When a vanadium-on-Ti substitution in FeB-type TiSi (Pnma, orthorhombic) (12.5% V) is calculated with WC, the near-Fermi-level density of states (DOS, window half-width ≈ 0.4 eV) is 0.467 states/eV per atom.

When ZrV2 (I41/amd, tetragonal) (under +2.4% of biaxial strain in the (001) plane) is calculated with LAK (remark: doubtful: it relaxed to a cell whose proportions differ from the given one's by over 8%), the near-Fermi-level density of states (DOS, window half-width ≈ 0.4 eV) is 2.336 states/eV per atom.

When ordered Sn0.5Ge0.5 (R-3m, rhombohedral) is calculated with PBE, the near-Fermi-level density of states (DOS, window half-width ≈ 0.4 eV) is 0.176 states/eV per atom.

When a Br-on-Se substitution in NbSn3S6Se2 (P-3m1, trigonal) (1 in 6) is calculated with optB88-vdW, the near-Fermi-level density of states (DOS, window half-width ≈ 0.4 eV) is 0.292 states/eV per atom.

We ran PBEsol on P substituting for N (next to 3 Mo and 3 Ta) in TaWMoN3 (P3m1) (1 in 12) and found that its near-Fermi-level density of states (DOS, window half-width ≈ 0.4 eV) is 0.430 states/eV per atom.

We ran PBEsol on Sn2GePb (C2, monoclinic) and found that its near-Fermi-level density of states (DOS, window half-width ≈ 0.4 eV) is 0.206 states/eV per atom.

We ran r2SCAN+D3(BJ) on TaWS2Se2 (P3m1, trigonal) and found that its near-Fermi-level density of states (DOS, window half-width ≈ 0.4 eV) is 0.337 states/eV per atom.

When Hf3VN4 (Cmmm) is calculated with r2SCAN, the near-Fermi-level density of states (DOS, window half-width ≈ 0.4 eV) is 0.233 states/eV per atom, the near-EF spin polarization is -13.36 % and the largest single-site spin moment (m_max) is 1.700 μB.

When Si substituting for P in Y2PCl3 (P4/mmm) (1 in 4) is calculated with revPBE (remark: doubtful), the near-Fermi-level density of states (DOS, window half-width ≈ 0.4 eV) is 0.197 states/eV per atom.

When a P-on-C substitution in TaNb2CN2 (C2, monoclinic) (under +2.4% of biaxial strain in the (100) plane (on the ordered crystal's own axes), 1 in 4) is calculated with revTPSS, the near-Fermi-level density of states (DOS, window half-width ≈ 0.4 eV) is 0.372 states/eV per atom.

We ran PBE on WGeSi (I4mm) and found that its near-Fermi-level density of states (DOS, window half-width ≈ 0.4 eV) is 0.209 states/eV per atom.

We ran PBEsol on a neutral Ti interstitial in HfZrTi2N2 (Cmmm) (24-atom cell) and found that its near-Fermi-level density of states (DOS, window half-width ≈ 0.4 eV) is 0.590 states/eV per atom.

When W2CSi (P-6m2, hexagonal) is calculated with PBE, the near-Fermi-level density of states (DOS, window half-width ≈ 0.4 eV) is 0.384 states/eV per atom.

We ran vdW-DF on LiPdGaCl6 (P-31c, trigonal) and found that its near-Fermi-level density of states (DOS, window half-width ≈ 0.4 eV) is 0.493 states/eV per atom.

When Ta4NbVC2N4 (P3m1) is calculated with SCAN, the near-Fermi-level density of states (DOS, window half-width ≈ 0.4 eV) is 0.407 states/eV per atom.

When Al substituting for Ga (site 2 of 2) in ZrGa3 (I4/mmm) (6.67% Al) is calculated with r2SCAN, the near-Fermi-level density of states (DOS, window half-width ≈ 0.4 eV) is 0.285 states/eV per atom.